crystal  symmetry  theory  ρ_calc [g/cc]  E_coh [eV per atom]
rhombohedral ruthenium silicide (RuSi51)  R3, #146  r2SCAN meta-GGA  2.43  4.68